{"formula": "Ba2Ni4Ga3Sn", "sg": "P-4m2, #115", "xc": "r²SCAN", "lightness (L*)": 80, "CIELAB a*": 0.00, "CIELAB b* (+ yellow, − blue)": 10, "C*ab": 10}
{"formula": "YScMn2Si2", "sg": "P4mm, #99", "xc": "r²SCAN", "lightness (L*)": 75, "CIELAB a*": 0.00, "CIELAB b* (+ yellow, − blue)": 4, "C*ab": 4}
{"formula": "Sr2Ga7Ge", "sg": "P-4m2, #115", "xc": "r²SCAN", "lightness (L*)": 80, "CIELAB a*": 2, "CIELAB b* (+ yellow, − blue)": -2, "C*ab": 2}
{"formula": "Ca2Rh2Al", "sg": "Immm, #71", "xc": "r²SCAN", "lightness (L*)": 75, "CIELAB a*": -1, "CIELAB b* (+ yellow, − blue)": 4, "C*ab": 4}
{"formula": "LaZrIr", "sg": "P4/nmm, #129", "xc": "r²SCAN", "lightness (L*)": 73, "CIELAB a*": 6, "CIELAB b* (+ yellow, − blue)": 0.00, "C*ab": 6}
{"formula": "TaAu3", "sg": "P-6m2, #187", "xc": "r²SCAN", "lightness (L*)": 85, "CIELAB a*": -1, "CIELAB b* (+ yellow, − blue)": 11, "C*ab": 11}
{"formula": "Sr3SbSe4", "sg": "I4/mmm, #139", "xc": "r2SCAN+rVV10", "lightness (L*)": 57, "CIELAB a*": 45, "CIELAB b* (+ yellow, − blue)": 18, "C*ab": 49}
{"formula": "Ba3Mg4Ag2", "sg": "C2/m, #12", "xc": "r²SCAN", "lightness (L*)": 84, "CIELAB a*": 0.00, "CIELAB b* (+ yellow, − blue)": 8, "C*ab": 8}
{"formula": "NbWMo2B4", "sg": "Amm2", "xc": "r²SCAN", "lightness (L*)": 78, "CIELAB a*": 1, "CIELAB b* (+ yellow, − blue)": 2, "C*ab": 3}
{"formula": "PdCuAuZn", "sg": "F-43m, #216", "xc": "r²SCAN", "lightness (L*)": 83, "CIELAB a*": 1, "CIELAB b* (+ yellow, − blue)": 13, "C*ab": 13}
{"formula": "Rh5ZnB2", "sg": "Immm, #71", "xc": "r²SCAN", "lightness (L*)": 82, "CIELAB a*": 0.00, "CIELAB b* (+ yellow, − blue)": 4, "C*ab": 4}
{"formula": "Sc3RhAu2", "sg": "P4/mmm, #123", "xc": "r²SCAN", "lightness (L*)": 67, "CIELAB a*": 10, "CIELAB b* (+ yellow, − blue)": 13, "C*ab": 17}
{"formula": "Pt8ZnAl2", "sg": "C2/m, #12", "xc": "r²SCAN", "lightness (L*)": 83, "CIELAB a*": 0.00, "CIELAB b* (+ yellow, − blue)": 4, "C*ab": 4}
{"formula": "YAg2Zn9", "sg": "R-3m, #166", "xc": "r²SCAN", "lightness (L*)": 83, "CIELAB a*": 1, "CIELAB b* (+ yellow, − blue)": -4, "C*ab": 4}
{"formula": "ordered BaRhSn0.5Si0.5", "sg": "P4mm, #99", "xc": "r2SCAN+rVV10", "lightness (L*)": 68, "CIELAB a*": 6, "CIELAB b* (+ yellow, − blue)": 0.00, "C*ab": 6}
{"formula": "Ti3N2", "sg": "P-3m1", "xc": "r²SCAN", "lightness (L*)": 82, "CIELAB a*": 0.00, "CIELAB b* (+ yellow, − blue)": 3, "C*ab": 3}